DFT results

At the phonons at Γ and the response to a field (r2SCAN+rVV10) level, Ag1 Au1 O4 Sc2 (P2/m) (temperature: 300, carriers: holes, doping: 19) shows a static dielectric constant used in AMSET of 12.8 and an effective energy of the polar optical phonons of 63 meV.
According to phonons at Γ and the response to a field (r2SCAN+D4), Al1 Ge1 Te1 (R$\bar{3}$m) (temperature: 300, carriers: holes, doping: 19) has a static dielectric constant used in AMSET of 10.0 and an effective energy of the polar optical phonons of 35 meV.